First-principles data

1. HgSnGeAsP (Pm): HSE06 density 6.57 g/cm³, energy above competing phases 42 meV/atom